Compound & Symmetry & Theory & Stiffness coefficient c$_{11}$ [GPa] & Stiffness coefficient c$_{12}$ [GPa] & Stiffness coefficient c$_{13}$ [GPa] & Stiffness coefficient c$_{33}$ [GPa] & Stiffness coefficient c$_{44}$ [GPa] & Stiffness coefficient c$_{66}$ [GPa] \\
\hline
GdNi$_{2}$P$_{2}$ & I4/mmm & r2SCAN & 279 & 70.5 & 105 & 246 & 115 & 66.5 \\